First-principles data

Compound; System; Functional; Remark; Shift of the vacuum level from the unmodified surface (against the potential deep in the slab) [eV]
initially bare diamond(100), with symmetric dimers (2×1), after adsorbing 1.0 HF per nm²; 1.01 nm² supercell; HSE06//r²SCAN+rVV10; "r2SCAN+rVV10 missed its lab check on level shifts; r2SCAN+rVV10's magnetism here may be an artefact"; -0.04
Ge(100) 2×1 with both atoms of every dimer bearing one Cl, and F in place of 6.3 Cl per nm²; 1.28 nm² supercell; RPBE//r²SCAN+rVV10; r2SCAN+rVV10 missed its lab check on level shifts; 0.76